{"compound": "RhPt(10-10) slab", "space_group": "#166", "system": "film 3.9 angstroms in thickness", "method": "PBE", "work function φ [eV]": 5.21}
{"compound": "Ca4Sb2Se(11-20) slab", "space_group": "#187", "system": "film 9.9 angstroms in thickness", "method": "PBEsol", "work function φ [eV]": 2.26}
{"compound": "TaMo2", "space_group": "Fmmm", "system": "(110) surface, 3.9 Å film", "method": "PBE", "work function φ [eV]": 4.18}
{"compound": "rock salt VC(001) slab", "space_group": "#225", "system": "film 6.2 angstroms in thickness", "method": "r²SCAN", "work function φ [eV]": 4.06, "lab value": "VC (Fm-3m): work function 3.8 eV"}